Simulation summary

Task: estimate the r2SCAN result for a Zn atom (bonded to 4 O; 3.75 Å from the defect) at an O vacancy holding one H (charge +1; as H on metal; the missing O was bonded to 1 Ga and 2 Zn; nearest metals Ga at 1.8 Å, Zn at 1.9 Å, Zn at 2.4 Å, Zn at 3.3 Å and Zn at 3.6 Å) in amorphous ternary oxide containing gallium and zinc in a mole ratio of 1 to 5 (remark: such values missed their lab check; a learned potential made the glass).
Answer: ⁶⁷Zn quadrupole coupling C_Q (eQV_zz/h) 26.5 MHz and quadrupolar asymmetry parameter ηQ 0.44